First-principles data

With r2SCAN+SOC, we obtain for the (100) surface plane of BaInPdSn$_{2}$ (I4mm) (4.8 Å thick) (remark: doubtful) a DOS within ~0.2 eV of E$_{F}$ of 0.467 states/eV per atom. With HSE, we obtain for the (11-20) surface plane of Cl$_{6}$Li$_{2}$RbY (R-3) (6.5 Å thick) a theoretical E$_{g}$ (direct) of 6.103 eV. Calculations on Re$_{2}$S$_{3}$Se$_{3}$Ti (Cm) with LDA yield a ΔE$_{f}$ of -0.81 eV/atom. With PBEsol+DMFT, we obtain for TiRhAs (P-62m) a largest persistent d-electron local moment in the paramagnet of 0.139 Bohr magnetons, a maximum equal-time d-shell moment of 1.617 Bohr magnetons and a quasiparticle mass enhancement factor m*/m$_{b}$ of 1.174. Calculations on La$_{3}$Si$_{4}$Y (Amm2) with GGA-PBEsol yield a theoretical band gap of 0.00 eV. Calculations on Fe$_{2}$MnNZn (P4/mmm) with HSEsol yield a magnetic moment per atom of 1.71 μB/atom. With SevenNet-0 (machine-learned potential), we obtain for S substituting for O in a sheet of Ge2O3 (1 in 18) a substitutional energy of 2.61 eV. With HISS, we obtain for the (100) surface plane of HgNaPS$_{4}$ (I-4) (6.3 Å thick) a theoretical E$_{g}$ (direct) of 3.881 eV. With r²SCAN, we obtain for Co$_{2}$Ni$_{4}$Pd$_{3}$ (C2/m) a shortest interatomic distance of 2.450 angstrom. With r²SCAN, we obtain for AsIn$_{6}$P$_{4}$Sb (C222) an orientationally averaged effective hole mass (harmonic average) of 0.104 m₀, a Γ-point frequency of the computational cell's topmost phonon branch of 320.3 cm⁻¹ and an energy of mixing ΔE$_{mix}$ (reference states: In$_{3}$P$_{2}$As and In$_{3}$P$_{2}$Sb, both in space group I-4m2) of 2.640 meV per atom. With HSE, we obtain for the (110) surface plane of La$_{4}$Pd$_{2}$Sn$_{5}$ (C2/m) (8.6 Å thick) a work function of 3.84 eV. Calculations on Hf$_{12}$In$_{3}$Mg (P4/mmm) with HSE03 yield a DOS within ~0.4 eV of E$_{F}$ of 0.731 states/eV per atom. Calculations on a Sb dopant on a Te site (Sb$_{Te}$) (site 2 of 4) in Cd$_{5}$Hg$_{3}$Se$_{2}$Te$_{6}$ (Pmm2) (site fraction 1/12) with HSE yield a theoretical maximum gap around the Fermi energy of 0.289 eV and a theoretical ε(lowest unoccupied) − ε(highest occupied) of 0.000 eV. With r2SCAN+D3(BJ)-ATM, we obtain for a sheet of Sn5S8Se2 (C2/m) (1 layer) a cleavage energy E$_{cl}$ of 0.23 J/m^2. Calculations on Fe$_{3}$InPb$_{2}$ (Cmmm) with r2SCAN+rVV10 yield a DOS within ~0.4 eV of E$_{F}$ of 0.557 states/eV per atom, a spin polarization ratio near the Fermi energy of -29.50 % and a maximum site-projected spin moment of 2.800 Bohr magnetons. Calculations on the (10-10) surface plane of CdSnYb (P-62m) (19.4 Å thick) with HSE yield a work function of 3.53 eV. With r²SCAN, we obtain for a neutral Sc vacancy (14-fold site) in Sc4CSb2 (I4/mmm) (35-atom cell, from the pure elements) an energy of formation of 1.80 eV. Calculations on a Cr dopant on a Sn site (Cr$_{Sn}$) in cubic BaO$_{3}$Sn (site fraction 1/8) with r²SCAN yield an a of 4.107 angstrom, an average distance from the dopant site to its 6 nearest neighbors of 1.980 angstrom and a per-atom volume change ΔV/V$_{0}$ of -1.745 %. With HSE06+D3, we obtain for a 2D form of Bi$_{2}$S$_{2}$Te (R3m) (1 layer thick) (remark: doubtful) an EA of 5.10 eV. With optB88-vdW, we obtain for a Zr dopant on a Ti site (Zr$_{Ti}$) (10-fold site) in BiTi$_{3}$ (C2/c) (site fraction 1/24) a DOS within ~0.4 eV of E$_{F}$ of 1.109 states/eV per atom. Calculations on C$_{2}$MoSiTi$_{2}$ (P6$_{3}$mc) with MS-PBEl yield a DOS within ~0.4 eV of E$_{F}$ of 0.343 states/eV per atom. Calculations on a Ce dopant on a Eu site (Ce$_{Eu}$) in CuEuOSe (P4/nmm) (site fraction 1/8) with SevenNet-0 (machine-learned potential) yield a substitutional energy of -2.41 eV. Calculations on neutral H at an interstitial site (H$_{i}$) in AgAsSe$_{4}$Tl$_{2}$ (P1) (32-atom simulation cell, with respect to the elemental phases) with MACE-MPA-0 (machine-learned potential) yield an energy of formation of 0.23 eV. Calculations on a Co dopant on a W site (Co$_{W}$) in huanzalaite (MgO$_{4}$W) (12.5% Co doping) with r2SCAN+rVV10 yield a total magnetic moment per cell of 3 Bohr magnetons and a maximum site-projected spin moment of 1.413 Bohr magnetons.